Calculated properties

orthorhombic IrSi [Pnma, no. 62], vacancy-assisted Sb migration, substitutional on the Si site, paired with a Si vacancy, b < a < c setting | PBEsol on r2SCAN geometries (remark: not checked against measurements; an upper bound; activation energies built on it missed their lab check) | migration barrier (along [010]): 1.59 eV | upper bound on the migration barrier (in all three dimensions): 3.16 eV | top of the highest hop in which the guest moves (above the lowest guest-vacancy pair): 1.28 eV
zirconium interstitial in amorphous Ni55W45, relaxation started from the biggest holes in the network, averaged over sites | RPBE on r2SCAN geometries (remark: not checked against measurements; a learned potential made the glass) | solution energy (against bulk Zr): -0.22 eV
amorphous In-Ga oxide (In:Ga = 1:5), O atom (bonded to 3 Ga; 3.88 Å from the defect) at interstitial H (charge +1; as a hydroxyl; nearest metals Ga at 2.2 Å, Ga at 2.5 Å, In at 2.6 Å, Ga at 2.8 Å and Ga at 3.0 Å) | DFT (r2SCAN) (remark: such values missed their lab check; a learned potential made the glass) | quadrupole coupling C_Q of ¹⁷O: 4.87 MHz | field-gradient asymmetry η: 0.42
C on O's site with added H near the interface of amorphous HfO2 on amorphous InGa3Zn2O8, 6.8 Å into the amorphous InGa3Zn2O8 from interface 2 | HISS (remark: one site in one model; a metastable level in HSE06; includes a wider rearrangement of the stack; the same calculation in HSE06 missed its lab check) | transition level above valence band of amorphous InGa3Zn2O8 (+2/+1): 1.95 eV | transition level above valence band of amorphous InGa3Zn2O8 (0/-1): 2.43 eV
TiB2 [P6/mmm], V migration by the vacancy mechanism, on Ti's site, paired with a vacancy of Ti | RPBE on r2SCAN geometries (remark: the same calculation in r2SCAN missed its lab check; may not be converged with the cell's size) | activation energy of diffusion at a fixed vacancy concentration: 5.64 eV
beta-Ga2O3 [C2/m], K on Ga's site, charge +2, spin 2, on the Ga site with 4 O at a mean 1.84 Å, about C1 symmetry, nucleus: Ga with 6 O at 1.87 to 2.10 Å, 5.26 Å from the atom with the most spin | hybrid DFT (HSE06) (remark: a lower, rearranged state exists; the ground state is unsure; the isotropic part lacks core polarization) | principal ⁶⁹Ga hyperfine value (smallest in size): -25.2 MHz | principal ⁶⁹Ga hyperfine value (middle in size): -25.9 MHz | principal ⁶⁹Ga hyperfine value (largest in size): -26.2 MHz
cubic GaP [F-43m, no. 216], P primary knock-on atom (PKA), 4-fold coordinated by Ga, 144 atoms in the cell, 0 K, knock-on direction ≈3° from [100] and 52° from an outward bond vector, Ga atom 4.2 Å ahead and 1.8 Å off that line | r2SCAN molecular dynamics (remark: not checked against measurements; from the kinematics of one head-on collision with a free atom) | minimum Xe ion energy to give the threshold recoil (for any lasting damage): 20.2 eV | minimum electron energy to give the threshold recoil (for any lasting damage): 153 keV
W-site Ge in amorphous WSi2, averaged over the different sites | DFT (r2SCAN) (remark: not checked against measurements; a learned potential made the glass) | substitution energy (against bulk Ge and bulk W): 1.95 eV
surface dissociation of Al(C2H5)(acac)* into Al(C2H5)* and acac* on Al-terminated NiAl(100), acac: acetylacetonate | optB88-vdW//rev-vdW-DF2 (remark: the same calculation in rev-vdW-DF2 missed its lab check; the saddle has no imaginary mode on a rigid slab) | activation barrier from the adsorbed reactant: 1.00 eV
surface reaction CH3CH(CH3)OH_ads → CH3C(CH3)OH_ads + H_ads on Rh(111) with 9.9 × 10¹⁴ cm⁻² of preadsorbed F, slab cell with a surface area of 1.01 nm² | rev-vdW-DF2 (remark: this method missed its lab check on clean surfaces' barriers; the barrier may be too high, as the path starts above the reactants' lowest state; only an estimate, as no saddle converged) | activation barrier from the adsorbed reactant: 1.13 eV | energy of the transition state less that on the clean surface, both relative to the gas: -0.44 eV
Si substituting for Ni at the coincidence interface of Si-terminated NiSi2(111) with O-terminated α-quartz SiO2(0001), antisite areal density 1/0.88 nm⁻², 7:4 coincidence-site supercell, twisted by 19.1°, with 2.4% and 2.4% strain on SiO2 | DFT (r2SCAN) (remark: this method missed its lab check; an idealized interface, with no sites tried inside the SiO2; the partner has distorted; the conductor would break within itself first; the bare oxygen-rich face may have a lower form) | Rice-Wang change in the work of separation per antisite atom (negative if embrittling) (antisite atom on the NiSi2 fracture surface): -1.48 eV | change in the work of separation per area (antisite atom on the NiSi2 fracture surface): -0.27 J/m²
isolated Sr atom on free-standing monolayer 1H-MoS2 containing a tilt grain boundary of misorientation angle 21.8° made of 5- and 7-membered rings with Mo-Mo homoelemental bonds | r2SCAN+rVV10 (remark: this method missed its lab check) | binding energy (at its deepest site, against the free atom, positive if bound): 5.04 eV | energy relative to the free atom (at the transition state for passing through): 2.13 eV | energy relative to bulk Sr (at its deepest site): -3.06 eV | energy relative to bulk Sr (at the transition state for passing through): 4.11 eV | energy relative to an adatom on the pristine sheet (at its deepest site): -3.28 eV | energy relative to an adatom on the pristine sheet (at the transition state for passing through): 3.89 eV